gaseous Hf(OSiF(OSiH3)2)I3 | ωB97X-D3(BJ) | dipole moment 1.39 D
gaseous Cu4(C3H9O3P)4(O2CCF3)4 (C3H9O3P has SMILES COP(OC)OC), from the crystal with space group P-1, 2 formula units per primitive cell, an ordered model of a disordered crystal | rev-vdW-DF2 | dipole moment 1.53 D | lowest harmonic wavenumber 11 cm-1 | mean Cu-O bond length 2.072 Å | mean Cu-P bond length 2.125 Å